Formula	Space group	Case	Functional	Result
Si16Sb2As36Te9	P-3	no spin	r2SCAN+rVV10	crystallographic density D_x 4.67 g cm⁻³; E_coh 3.45 eV atom⁻¹
Fe3GaS6	P1	-	r2SCAN+rVV10	crystallographic density D_x 3.38 g cm⁻³; decomposition energy ΔE_d (compound minus competing phases) 106 meV atom⁻¹; E_coh 4.14 eV atom⁻¹
LaMgAs	P63/mmc	-	DFT (PBE)	crystallographic density D_x 5.29 g cm⁻³; decomposition energy ΔE_d (compound minus competing phases) 275 meV atom⁻¹; E_coh 3.67 eV atom⁻¹; Fermi-level density of states 0.45 per eV per atom
YAg2Ge2	I4/mmm	-	r2SCAN meta-GGA	crystallographic density D_x 7.62 g cm⁻³; decomposition energy ΔE_d (compound minus competing phases) 40 meV atom⁻¹; E_coh 3.92 eV atom⁻¹; Fermi-level density of states 0.20 per eV per atom